First-principles data

Q: What does r2SCAN give for an O–B defect pair (O$_{N}$–B$_{Ga}$) in wurtzite GaN (P6$_3$mc, No. 186) (charge +1, Cs symmetry, local vibrational mode: the 4th highest of 10, in a phonon gap)?
A: The kinetic energy distribution (KED) fraction for the O atom in the defect is 0.49, the kinetic energy fraction of the mode localized on a Ga neighbor at 1.93 Å from the defect O is 0.04 and the angle between the c axis and the displacement of the defect O atom is 21 degrees.

Task: estimate the r2SCAN result for O on Se's site next to Ta on W's site in 2H-WSe2 (P63/mmc) (2H polytype, at the measured lattice, charge -1, Cs symmetry, local vibrational mode: the highest of 4).
Answer: kinetic energy distribution (KED) fraction for the O atom in the defect 0.94 and angle between the c axis and the displacement of the defect O atom 2 degrees

Q: What does r2SCAN give for substitutional O on the P site (O$_{P}$) in zincblende GaP (charge +1, C3v symmetry, local vibrational mode: the 2nd highest of 2 found about its light atoms, in a phonon gap)?
A: The kinetic energy distribution (KED) fraction for the O atom in the defect is 0.63, the largest single-atom fractional contribution to the mode kinetic energy among the 3 Ga neighbors 2.03 Å away from the O of the defect is 0.06, the squared amplitude of the normalized mass-weighted eigenvector on a Ga atom 2.03 Å from the defect O, 2nd largest of 3 such values is 0.06, the fraction of the mode's kinetic energy on a Ga atom 2.03 Å from the defect's O atom (3rd largest fraction among 3 such atoms) is 0.06 and the angle between ⟨111⟩ and the displacement of the defect O atom is 0 degrees.

Task: estimate the r2SCAN result for Ag on Zn's site next to S on O's site in wurtzite ZnO (P63mc) (charge 0, nearly C3v symmetry, local vibrational mode: the 2nd highest of 3, in a phonon gap).
Answer: kinetic energy distribution (KED) fraction for the S atom in the defect 0.74, greater of the fractional contributions to the mode kinetic energy from the 2 Zn neighbours 2.26 Å away from the S of the defect 0.11, lesser of the fractional contributions to the mode kinetic energy from the 2 Zn neighbours 2.26 Å away from the S of the defect 0.10 and angle between the c axis and the displacement of the defect S atom 85 degrees

Q: What does r2SCAN give for a Li–Be defect pair (Li$_{i}$–Be$_{Ga}$) in ZB AsGa (charge 0, C3v symmetry, local vibrational mode: the highest of 4) (remark: may depend on the cell's size and k-points)?
A: The kinetic energy distribution (KED) fraction for the Be atom in the defect is 0.89, the kinetic energy distribution (KED) fraction for the Li atom in the defect is 0.07, the squared amplitude of the normalised mass-weighted eigenvector on one As atom at a distance of 2.24 Å from the defect Be is 0.03 and the angle between ⟨111⟩ and the displacement of the defect Be atom is 0 degrees.

Q: What does r2SCAN give for a P–Cd defect pair (P$_{In}$–Cd$_{In}$) in zincblende InP (charge +1, Cs symmetry, local vibrational mode: the 2nd highest of 9 found about its light atoms) (remark: further local modes may be missing)?
A: The kinetic energy distribution (KED) fraction for the P atom in the defect is 0.59, the mode kinetic energy fraction on the largest contributor of the 3 P neighbors 2.27 Å from the defect's P is 0.15, the 2nd largest fractional contribution to the kinetic energy of the mode among the 3 phosphorus atoms 2.27 Å from the defect's phosphorus atom is 0.09, the 3rd largest fractional contribution to the kinetic energy of the mode among the 3 phosphorus atoms 2.27 Å from the defect's phosphorus atom is 0.07, the proportion of the vibrational mode's kinetic energy localised on one phosphorus atom 2.23 Å from the defect's phosphorus is 0.03 and the angle between ⟨110⟩ and the displacement of the defect P atom is 26 degrees.

Task: estimate the r2SCAN result for a Sc–C defect pair (Sc$_{Hf}$–C$_{O}$) in ordered Hf$_{0.5}$Zr$_{0.5}$O$_2$ (Pc, No. 7) (polar orthorhombic phase, Hf and Zr in alternate (001) planes, charge +2, at a 3-fold site of O, C1 symmetry, local vibrational mode: the 2nd highest of 2, mainly a stretch of O-C).
Answer: kinetic energy distribution (KED) fraction for the C atom in the defect 0.63 and squared amplitude of the normalised mass-weighted eigenvector on one O atom at a distance of 1.42 Å from the defect C 0.31

Q: What does r2SCAN give for Sc on Hf's site next to interstitial H in HfO2 (Pca21) (charge -2, C1 symmetry, local vibrational mode: the 2nd highest of 3)?
A: The kinetic energy distribution (KED) fraction for the H atom in the defect is 0.97.

Q: What does r2SCAN give for substitutional C on the Al site (C$_{Al}$) in w-AlN (charge 0, Cs symmetry, local vibrational mode: the 2nd highest of 3)?
A: The kinetic energy distribution (KED) fraction for the C atom in the defect is 0.63, the fraction of the mode's kinetic energy on an N atom 1.50 Å from the defect's C (larger fraction of 2 such atoms) is 0.10, the mode kinetic energy fraction on N at 1.50 Å from the defect C atom (lower value of 2 such neighbors) is 0.09, the squared amplitude of the normalised mass-weighted eigenvector on one N atom at a distance of 1.49 Å from the defect C is 0.06 and the angle between the c axis and the displacement of the defect C atom is 82 degrees.

Task: estimate the r2SCAN result for interstitial N in 3C-SiC (F-43m) (3C polytype, charge 0, C2v symmetry, local vibrational mode: the 4th highest of 4, in a phonon gap).
Answer: normalised kinetic energy distribution (KED) weight of the Si atom contributing more to the mode out of 2 nearby 0.06 and fractional contribution of a nearby silicon atom to the kinetic energy of the mode (lesser of 2 such contributions) 0.06

Q: What does r2SCAN give for Al on Zn's site next to a vacancy of Te in ZnTe (F-43m) (charge +1, Cs symmetry, local vibrational mode: the 2nd highest of 4) (remark: the structure may be metastable in r2SCAN)?
A: The kinetic energy distribution (KED) fraction for the Al atom in the defect is 0.87, the greater of the fractional contributions to the mode kinetic energy from the 2 Te neighbours 2.70 Å away from the Al of the defect is 0.05, the lesser of the fractional contributions to the mode kinetic energy from the 2 Te neighbours 2.70 Å away from the Al of the defect is 0.05 and the angle between ⟨110⟩ and the displacement of the defect Al atom is 0 degrees.